Ga on As's site near the interface of Al2O3 on As-terminated GaAs(001), 9.4 Å into the GaAs from interface 2, the lower As-terminated (001) face of GaAs against Al2O3, at a site bonded to 4 Ga / hybrid DFT (HSE06) (remark: one site in one model; one charge is only metastable; not converged with the cell's size; this method missed its lab check) / thermodynamic transition level ε(+1/0) relative to the valence band maximum of amorphous Al2O3: 3.69 eV / energy from the +1/0 transition level up to the amorphous Al2O3 CBM: 1.75 eV
In vacancy close to the interface between Al2O3 and the cation-terminated (001) surface of In0.5Ga0.5As, 0.3 Å deep in In0.5Ga0.5As from its bottom cation-terminated (001) interface with Al2O3 (interface 2), site with 2 As and 3 O nearest neighbors / hybrid DFT (HSE06) (remark: one site in one model; one charge is only metastable; includes a wider rearrangement of the stack; not converged with the cell's size; this method missed its lab check) / thermodynamic transition level ε(-1/-2) relative to the valence band maximum of amorphous Al2O3: 3.39 eV / energy from the -1/-2 transition level up to the amorphous Al2O3 CBM: 2.05 eV / -1/-3 trap level above the In0.5Ga0.5As valence band edge: 1.13 eV / (-1/-3) charge transition level below the CBM of In0.5Ga0.5As: -0.61 eV / thermodynamic transition level ε(-1/-3) relative to the valence band maximum of amorphous Al2O3: 3.06 eV / energy from the -1/-3 transition level up to the amorphous Al2O3 CBM: 2.38 eV
interstitial O near the interface of amorphous Al2O3 on amorphous SiO2, 5.6 Å into the amorphous SiO2 from interface 1, bonded to 1 O + 1 Si at charge +1, bonded to 2 Si at charge -2 / TASK (remark: one site in one model; one charge is only metastable; not converged with the cell's size; the same calculation in HSE06 missed its lab check) / thermodynamic transition level ε(+1/0) relative to the valence band maximum of amorphous Al2O3: -0.56 eV
interstitial O near the interface of amorphous Al2O3 on β-Ga2O3(-201), 3.1 Å into the amorphous Al2O3 from interface 1, bonded to 2 Al + 1 O at charge +2, bonded to 3 Al at charge -2 / hybrid DFT (HSE06) (remark: one site in one model; a metastable level; its depth differs with its charge; this method missed its lab check) / thermodynamic transition level ε(-1/-2) relative to the valence band maximum of amorphous Al2O3: 1.88 eV / energy from the -1/-2 transition level up to the amorphous Al2O3 CBM: 3.56 eV